[r²SCAN] InAg3Ba, film with its surfaces parallel to the (100) planes, about 8 Å thick, with Cu for the outermost Ag: work function Φ = 3.3 eV
[r²SCAN] Hg3BeS4 in Cm, neutral vacancy on the S sublattice (site 4 of 4), 32-atom cell: largest displacement magnitude among host-lattice atoms = 0.689 angstrom
[PBEsol] HfAgZn, (11-20) film, about 9 Å thick, with Au for the outermost Ag: calculated band gap Eg = 0.0 eV
[rVV10] AgHS in Aem2, freestanding sheet, 1 layer: valence band maximum below the vacuum level = 5.5 eV
[r²SCAN] RuCs4O4 in C2/m, (010)-oriented surface, 13.2 Å film: surface energy σ = 0.5 J m⁻²
[PBEsol] AlVTi4 in Amm2: calculated band gap Eg = 0.0 eV
[HSE06] 2H delafossite AlAgO2, Co-on-Ag substitution, 1 in 8: total magnetization of the cell = 2 μB, largest atomic spin magnetic moment = 2.053 μB
[HSE06] ZnAu4Ge in Fddd, (010)-oriented surface, 4.5 Å film: density of states N(E) averaged over approximately EF ± 0.2 eV = 0.317 states/eV per atom
[HSE06] MoCaO4 in C2/c: length of lattice vector a = 5.240 angstrom, unit-cell parameter c = 11.46 angstrom
[HSE06] Ga2Ni2LaMg in P-3m1, (11-20)-oriented surface, 8.4 Å film: calculated band gap Eg = 0.0 eV
[SevenNet-l3i5 (machine-learned potential)] Bi4InTe7 in P-3m1, neutral vacancy on the Bi sublattice (site 1 of 2), 36-atom cell, from the pure elements (remark: doubtful: it includes the strain energy of another functional's geometry): defect formation energy = 1.2 eV
[rigid-ion Morse (force field)] Sn3Mn2O8 in C2/m: VRH shear modulus G = 39.81 GPa, E_VRH = 106.4 GPa, νH = 0.336, longitudinal wave speed cL in a polycrystal = 5.282 km s⁻¹, transverse elastic wave velocity in the polycrystal = 2.626 km s⁻¹, θD from elastic constants = 371.8 K
[HSE06] Cu4CaP2 in P42/mnm, (001)-oriented surface, 3.7 Å film: calculated band gap Eg = 1.1 eV
[HISS] MgB2S4 in I4/m: calculated band gap Eg = 3.6 eV
[SevenNet-l3i5 (machine-learned potential)] SrYO4 in C2/m: formation energy per atom = -2.3 eV per atom
[r²SCAN-L] Ga2MoTi3 in P4/mmm: density of states N(E) averaged over approximately EF ± 0.2 eV = 0.574 states/eV per atom